First-principles data

polar orthorhombic (Pca21) HfO2 with Y on 12.5% of the cation sites and compensating vacancies on 3.12% of the O sites, (111) film at -2% biaxial strain, one quasi-random Hf28Y4O62 cell, single domain, axis 1 the long one and 3 along the polarization as counted from fluorite
functional: PBEsol
remark: not checked against measurements
elastic tensor component C44: 76 GPa
elastic tensor component C55: 72 GPa
elastic tensor component C66: 104 GPa

HfO₂:(Y,P) in the polar Pca2₁ phase, on 3.12% and 3.12% of cation sites respectively, stress-free, one quasi-random Hf30YPO64 cell, single domain, axis 1 the long one and 3 along the polarization as counted from fluorite
functional: PBEsol
remark: not checked against measurements
elastic tensor component C44: 84 GPa
elastic tensor component C55: 79 GPa
elastic tensor component C66: 117 GPa